First-principles data

Crystal  Space group  System  Theory  Calculated direct gap E_g,dir [eV]
O5TiW  No. 107  on the lattice of HfWO5  DFT (PBE)  0.590